Computed values

interfacial diffusion of Sb at the Rh(111)/α-Al2O3(0001) coincidence interface with Al termination, 3:1 supercell match, relative rotation 30°, with the strain (-2.2% and -2.2%) applied to Al2O3 by RPBE (remark: the same calculation in r2SCAN missed its lab check; an idealized interface; the cell's two interfaces act on each other across the thin layer) => vacancy-mediated migration barrier of substitutional Sb on Rh sites along [-101], as an Sb–vacancy pair 1.72 eV, vacancy-mediated migration barrier of substitutional Sb on Rh sites along [1-21], as an Sb–vacancy pair 1.72 eV